First-principles data

formula & space group & system & method & remark & result \\
\hline
the gas-phase reaction CoF2 + SiH4 → CoHF + SiH3F & - & - & PBE0-D3(BJ) & - & magnitude of the transition state's imaginary frequency 267 cm-1; Si-H distance in the transition state (breaking bond) 1.749 Å; Co-F distance in the transition state (breaking bond) 1.948 Å; Co-H distance in the transition state (forming bond) 1.662 Å; F-Si distance in the transition state (forming bond) 1.816 Å \\
gaseous NiCp(OH) & - & name: (cyclopentadienyl)(hydroxo)nickel & binary-encounter-Bethe (BEB) theory on Hartree-Fock orbitals with an ωB97M-V threshold & not checked against measurements; its ionization threshold is unsure; Hartree-Fock's electronic state may differ from DFT's & electron-impact ionization rate coefficient (Maxwellian electrons, kT = 2 eV) 4.6e-16 m³/s; electron-impact ionization rate coefficient (Maxwellian electrons, kT = 3 eV) 3.2e-15 m³/s; electron-impact ionization rate coefficient (Maxwellian electrons, kT = 5 eV) 1.9e-14 m³/s; electron-impact ionization rate coefficient (Maxwellian electrons, kT = 10 eV) 9.4e-14 m³/s \\
adsorbed CH3NC on the Si-terminated (011) surface of MnP-type RhSi (axis convention b < a < c) & - & - & optB88-vdW//rev-vdW-DF2 & the same calculation in rev-vdW-DF2 missed its lab check & formation energy (against CH4(g), NH3(g) and H2(g)) 2.72 eV \\
adsorbed ZnF on W(110) & - & - & RPBE//rev-vdW-DF2 & the same calculation in rev-vdW-DF2 missed its lab check; some starts fell apart, so it may be short-lived & formation energy (against Zn(s), HF(g) and H2(g)) -1.07 eV \\
O-site N dopant in a-InGaZnO4 (3 K/ps quench) & - & O site originally coordinated by Ga (1.87 Å), Zn (2.06 Å) and In (2.12 Å) & HSE06 (relaxed in HSE06) & a learned potential made the glass; not checked against measurements, and a related check on crystals missed; the RPA puts such levels lower in energy; one site in one model & transition level below conduction band (+1/-1) 1.10 eV \\
single Mo atom on free-standing monolayer 1H-MoTe2 with one Te of the top layer substituted by O & - & - & rev-vdW-DF2 on r²SCAN+rVV10 geometries & not checked against measurements; a trap on the path costs more to leave; from below, a trap on the path costs more to leave & barrier to pass through the sheet from where it lands (from above) 1.29 eV; barrier to pass through the sheet from where it lands (from below) 0.42 eV \\
otherwise pristine Si(001)-2×1 surface except for one C atom located just underneath the site & - & reaction Cl* + H* → HCl(g) (recombinative desorption) at neighbouring atoms of two dimers in one row (Si-Cl and Si-H), lateral cell area of 2.36 nm² & r²SCAN+rVV10 & a bare dimer is flat rather than buckled in some state & zero-point correction to the activation barrier -0.10 eV \\
a 3-atom Cu cluster on TiN(111), with a full layer of F in the places of the next N & - & lowest form found, unreacted with the surface & DFT-PBEsol & the same calculation in r2SCAN+rVV10 missed its lab check; a cluster changed between flat and heaped in this method; an idealized termination & binding energy per atom against isolated adatoms (positive if bound) 1.55 eV; energy to detach one atom as an isolated adatom 2.04 eV; energy per atom relative to the bulk metal 2.46 eV; binding energy per atom against free atoms (positive if bound) 1.62 eV \\
orthorhombic antipolar Hf0.5Zr0.5O2 (space group No. 61, Pbca) containing chromium on 6.25% of its cation sites and charge-balancing oxygen vacancies on 1.56% of its O sites & - & unstressed, disorder represented by a single Hf15Zr15Cr2O63 quasirandom cell & DFT-r2SCAN & not checked against measurements & shortest edge of the pseudocubic cell 5.024 Å; middle edge of the pseudocubic cell 5.067 Å; longest edge of the pseudocubic cell 5.223 Å \\
Ga–Ga pair (neutral atoms, isolated) & - & head-on approach along the lowest potential curve found, at the stated c.m. energy & scalar-relativistic ωB97M-V & not checked against measurements & distance of closest approach (at 1 eV) 1.875 Å; distance of closest approach (at 3 eV) 1.736 Å; distance of closest approach (at 10 eV) 1.508 Å; distance of closest approach (at 30 eV) 1.264 Å; distance of closest approach (at 100 eV) 1.006 Å; distance of closest approach (at 300 eV) 0.795 Å \\
MFM capacitor at V = 0 (film: Pca21 Hf0.5Zr0.5O2 (001), both electrodes: TiN (111) with Ti termination) & - & 8 cation planes thick, ordered alloy, rock-salt TiN strained to fit the film, abrupt single-domain model, polarization counted from cubic fluorite, polarized from bottom to top, with one O vacancy between cation planes 1 and 2 from the bottom, on a site that is threefold in the bulk, one per 79 Å², neutral cell & PBEsol on r²SCAN+rVV10 geometries & not checked against measurements; the film became distorted at an interface & vacancy formation energy (relative to O2 at 0 K, uncorrected) 5.87 eV \\
ZnO (space group P63mc) doped with 1.2×10²¹ cm⁻³ B (2.78% of the Zn sublattice) & - & without spin-orbit coupling, periodic arrangement of neutral dopant atoms, undoped bulk r2SCAN cell dimensions & HSE06 on r²SCAN geometries & this method missed its lab check & optical effective mass along c (undoped host with as many electrons in rigid bands) 0.435 m_e; optical effective mass perpendicular to c (undoped host with as many electrons in rigid bands) 0.453 m_e \\
gallium zinc oxide (amorphous, 1 Ga per 5 Zn) & - & O atom (bonded to 4 Zn; 3.57 Å from the defect) (the lower in shift of 2 such) at an O vacancy holding one H (charge -1; as H on metal; the missing O was bonded to 4 Zn; nearest metals Zn at 1.4 Å, Zn at 1.6 Å, Zn at 1.8 Å, Zn at 2.2 Å and Zn at 3.6 Å) & DFT-r2SCAN & not checked against measurements; a learned potential made the glass; metals trap two of the electrons, and in HSE06 such forms are almost never as stable as charge +1; without the cell's charged background, about 0.2 eV higher per unit of positive charge; with the core hole its sign may differ & initial-state O 1s binding-energy shift (relative to its element's mean in the defect-free film) 0.03 eV; initial-state O 1s binding-energy shift (relative to the same atom without the defect) 0.02 eV \\
oxidative attack of peracetic acid on the Si–Sn bond of SiH2(OH)–SnH3 (a cluster mimicking SiGeSn) in aqueous medium & - & stepwise oxidation mechanism, 3 additional explicit waters, etchant concentration 1 mol/L & ωB97M-V/SMD//B3LYP-D4 & this method missed its lab check & Gibbs energy of the reactant complex relative to the separated reactants (25 °C) 15.4 kJ/mol; Gibbs energy of the first transition state relative to the separated reactants (Si-O forms and 2 H transfers, 25 °C) 63.3 kJ/mol; Gibbs energy of the intermediate relative to the separated reactants (adduct, 25 °C) 60.6 kJ/mol; Gibbs energy of the second transition state relative to the separated reactants (Sn-O forms, Si-Sn breaks, O-O breaks and H transfer, 25 °C) 72.7 kJ/mol; Gibbs energy of the product complex relative to the separated reactants (25 °C) -448.1 kJ/mol \\
Ru(0001) with a single adatom & - & reaction Ru(hfac)* → Ru(hfac)(g) at the added Ru atom (originally bonded to 3 Ru), A = 1.57 nm² per surface cell & rev-vdW-DF2//r²SCAN+rVV10 & not checked against measurements; another spin state is close in energy; its electronic state is in doubt & desorption energy of the etch product 4.86 eV \\
amorphous phase of In-Ga-Zn-O with 4:2:3 cation stoichiometry & - & O atom (bonded to 1 In, 1 Ga and 1 Zn; 2.80 Å from the defect) at interstitial H (charge -1; as H on metal; nearest metals Zn at 1.7 Å, In at 2.0 Å, Ga at 2.5 Å, Zn at 3.0 Å and In at 3.1 Å) & DFT-r2SCAN & such values missed their lab check; a learned potential made the glass; usually not the lowest form at this charge; includes a lasting rearrangement of the glass & quadrupole coupling C_Q of ¹⁷O 3.87 MHz; field-gradient asymmetry η 0.79 \\
2H-tungsten(IV) selenide & - & Cd at the W position & r²SCAN+rVV10 & this charge state isn't settled & Bader charge of the Cd atom (defect charge -2) 0.80 e \\
bare buckled-dimer Si(100)-p(2×2) surface & - & band of the Mo-O stretch of O bonded to Mo and Si (mixed with the skeletal bend at Si bonded to O and three Si; one mode per cell) at the reacting site after the step MoO2Cl2 → MoO2Cl* + Cl*, A_cell = 1.2 nm² & DFT-PBEsol & not checked against measurements; the product may have lower forms & infrared intensity (per cell, field normal to the surface) 0.4 km/mol \\
the aqueous cleavage of the Si-N bond of Si(NHSiH3)2(NH2)-NH2 (a cluster model of silicon nitride) by water (helped by H2PO4⁻) & - & 3 further explicit waters, etchant at 1 mol/L, associative path & PBE0-D3(BJ)/SMD//B3LYP-D4 & this method missed its lab check; in ωB97M-V/SMD it lies below a neighboring minimum, so is no barrier from that side & Gibbs energy of the fourth transition state relative to the separated reactants (H transfer, 25 °C) -9.7 kJ/mol \\
I2 adsorbed on Si-terminated IrSi(011) (axes b < a < c) & - & - & optB88-vdW//rev-vdW-DF2 & the same calculation in rev-vdW-DF2 missed its lab check on binding energies; some starts fell apart, so it may be short-lived & harmonic free energy of adsorption at 10 Pa (200 °C) 0.06 eV; harmonic free energy of adsorption at 10 Pa (300 °C) 0.29 eV; harmonic free energy of adsorption at 10 Pa (400 °C) 0.52 eV \\
ligand exchange [PtCl2(OH)2(H2O)2] + Cl⁻ + H⁺ ⇌ [PtCl3(OH)(H2O)2] + H2O in water & - & - & LC-ωPBE-D3(BJ)/SMD//B3LYP-D4 with no outer waters and a literature proton hydration energy & not checked against measurements, and ωB97M-V/SMD's mean absolute error on binding constants is 8.1 log units & log10 of the equilibrium constant at 25 °C 12.8 \\
amorphous Al2O3 with 7.2 OH per nm² & - & reaction MoCl5 → MoCl4* + Cl* at a full inhibitor layer of bis(dimethylamino)dimethylsilane (bound by SiMe2(NMe2)2 + H* → SiC4H12N* + C2H7N; 1.8 per nm²), less one molecule per cell,, 1.11 nm² cell, gas at 10 Pa & transition-state theory on rev-vdW-DF2//r²SCAN+rVV10 & not checked against measurements; one patch of a glass that a learned potential made; the slab has a lower form; with estimated vibrations & log10 of the rate constant of the reaction from the adsorbed state in s⁻¹ (400 °C) 4.9 \\
Ir(CH2CCH2)* → Ir* + CH2CCH2* on the Ir(211) surface & - & - & rev-vdW-DF2 & this method missed its lab check & activation barrier from the adsorbed reactant 0.86 eV \\
tetragonal titanium trialuminide (TiAl3) & I4/mmm, #139 & H interstitial migration & r²SCAN+rVV10 on rescaled r²SCAN geometries & not checked against measurements & migration barrier for diffusion within the (001) plane (without zero-point energy) 0.46 eV; migration barrier for diffusion within the (001) plane (with zero-point energy from r2SCAN) 0.47 eV \\